Calculated properties

strontium molybdate [C2/c] by hybrid DFT (HSE06) -> lattice constant a 5.428 angstrom, c-axis length 12.06 angstrom
RbHgSbSe$_{3}$ [P2$_{1}$/c], (001) surface, 12.6 Å film by PBEsol+D3 -> conduction band minimum below the vacuum level 2.62 eV
Mg$_{5}$Au$_{4}$Ge [P4/mmm], (101) surface, 9.5 Å film by MACE-MPA-0 (machine-learned potential) -> surface energy γ 0.91 J/m^2
Fe2Pt4Ni5 [C2/m] by DFT (r2SCAN) -> electronic density of states near the Fermi level (within about 0.4 eV) 0.787 states/eV per atom, spin polarization around the Fermi energy -55.46 %, maximum site-projected spin moment 3.310 μ_B